Simulation summary

r2SCAN predicts that monoclinic K2AuCuTe2 (C2/m) has an absorption edge at α = 10 μm⁻¹ of 1.817 eV, a 589 nm reflectivity of 26.68 %, a real part of the complex refractive index at 589 nm of 2.620, an imaginary part of the refractive index at 589 nm of 1.090, a real part of the complex refractive index at 193 nm of 1.233 and an imaginary part of the refractive index at 193 nm of 1.361.
HISS predicts that triclinic Ba2MnNiAs2N (P1) (parallel spin alignment) has a maximum site-projected spin moment of 2.840 Bohr magnetons.
HSE06 predicts that Cd5MgSe4Te2 (P3m1) (-0.8% uniaxial strain along [11-20]) has a theoretical energy band gap of 1.03 eV.
TASK gives hexagonal Mg2Lu2O5 (P63/mmc) a m_e* of 0.62 m_0.